| Compound | System | Theory | Remark | Result |
|---|---|---|---|---|
| the reaction AlH3Cl* + MoCl4* → MoHCl4* + AlH2Cl* on Mo(110) | - | r²SCAN+rVV10//rev-vdW-DF2 | this method puts whole depositions too far uphill; a bond is so stretched that an adsorbate may be little more than its pieces | ΔEr (each adsorbed species calculated separately) 0.59 eV |
| amorphous MoO₃ slab with a surface OH density of 4.1 per nm², modeling the native oxide on molybdenum | reaction Ru(tmm)(CO)3 → Ru(tmm)(CO)2* + CO (Ru(tmm)(CO)3 = tricarbonyl(trimethylenemethane)ruthenium), surface cell area 1.46 nm² | r²SCAN+rVV10 | not checked against measurements; may be too low, as electrons probably enter the slab's coarsely sampled conduction band; one patch of a glass that a learned potential made | reaction energy before product desorption, relative to the separated reactants 0.77 eV; overall reaction energy, separated reactants to separated products 0.96 eV; reaction energy between isolated reactants and isolated products, surface annealed 0.84 eV; energy required to desorb the gaseous product 0.19 eV |
| the reaction AlCl3* + CoCl2* → AlCl4* + CoCl* on Al/Co-terminated CoAl(110) | - | optB88-vdW//rev-vdW-DF2 | this method puts whole depositions too far uphill; a bond is so stretched that an adsorbate may be little more than its pieces; the program warned about an electronic state | ΔEr (each adsorbed species calculated separately) -0.54 eV |
| the reaction H2O* → OH* + H* on Ru(10-11) | - | r²SCAN+rVV10//rev-vdW-DF2 | not checked against measurements | ΔEr (each adsorbed species calculated separately) -0.97 eV |
| amorphous SiO₂ surface with an OH density of 4.1 nm⁻² | reaction OH* + aniline → NHPh* + H2O, surface cell area 1.45 nm² | r²SCAN+rVV10 | not checked against measurements; one patch of a glass that a learned potential made; the gaseous product is hardly bound there; the slab has a lower form | reaction energy before product desorption, relative to the separated reactants 0.46 eV |
| a-Si₃N₄ with an areal density of 4.3 per nm² for NH₂ and 4.3 per nm² for NH | reaction N-H* + Ru(EtCp)2 → N-Ru(EtCp)* + EtCpH (Ru(EtCp)2 = bis(ethylcyclopentadienyl)ruthenium) at a full inhibitor layer of methanesulfonic acid (bound by MeSO3H + NH2* → CH3SO3* + NH3; 3.4 per nm²), surface cell area 1.16 nm² | rev-vdW-DF2//r²SCAN+rVV10 | not checked against measurements; its edge-sharing tetrahedra may be unusually reactive; one patch of a glass that a learned potential made; the slab has a lower form | reaction energy before product desorption, relative to the separated reactants 2.89 eV; overall reaction energy, separated reactants to separated products 3.16 eV |
| bare copper(111) | reaction [C2F3O2]* + Ru(tmm)(CO)3 → [C2F3O2]Ru(tmm)(CO)2* + CO (Ru(tmm)(CO)3 = tricarbonyl(trimethylenemethane)ruthenium) at a full inhibitor layer of CF3COOH (bound by CF3COOH → C2O2F3* + ½ H2; 6.1 per nm²), surface cell area 1.48 nm² | rev-vdW-DF2//r²SCAN+rVV10 | not checked against measurements | reaction energy before product desorption, relative to the separated reactants 2.26 eV; overall reaction energy, separated reactants to separated products 2.38 eV |
| the reaction CHNH2* → CNH2* + H* on Rh(111) | - | optB88-vdW//rev-vdW-DF2 | not checked against measurements | ΔEr (each adsorbed species calculated separately) -0.40 eV |
| decomposition of chemisorbed or physisorbed SiClI₃ to surface-bound SiClI₂ and I on Ni/Si-terminated NiSi(111) | - | rev-vdW-DF2 | not checked against measurements | ΔEr (each adsorbed species calculated separately) -1.85 eV |
| the reaction Si2H6* + Br* → SiH3SiH2* + HBr* on W(110) | - | rev-vdW-DF2 | not checked against measurements; an adsorbate has partly split | ΔEr (each adsorbed species calculated separately) 2.21 eV |
| the reaction CCCC* → 2 C2* on Al-terminated RuAl(100) | - | r²SCAN+rVV10//rev-vdW-DF2 | not checked against measurements | ΔEr (each adsorbed species calculated separately) -0.27 eV |
| formation of cyclo[CH₂CH₂CH₂CHCHCH]* and H* from cyclo[CH₂CH₂CH₂CH₂CHCH]* on the Ir(111) facet | - | optB88-vdW//rev-vdW-DF2 | not checked against measurements | ΔEr (each adsorbed species calculated separately) -0.54 eV |